Simulation summary

Within ωB97M-V//ωB97X-D3(BJ), gaseous C6HF5 (name: pentafluorobenzene) (remark: not checked against measurements) is found to have an anion vertical detachment energy of 1.35 eV.
Within CCSD(T)//ωB97X-D3(BJ), gaseous IrI(CO) (name: carbonyliodoiridium) (remark: not checked against measurements; probably a little low, as the bonds to iodine come out too short) is found to have an anion vertical detachment energy of 3.54 eV.
Within PBE0-D3(BJ)//ωB97X-D3(BJ), gaseous TaHF2 (name: difluorohydridotantalum) (remark: not checked against measurements) is found to have an anion vertical detachment energy of 0.81 eV.
gaseous WOI (name: iodooxotungsten) was studied in ωB97M-V//ωB97X-D3(BJ) (remark: not checked against measurements; a ground state's spin is unsure; probably a little low, as the bonds to iodine come out too short), where its anion vertical detachment energy equals 2.09 eV.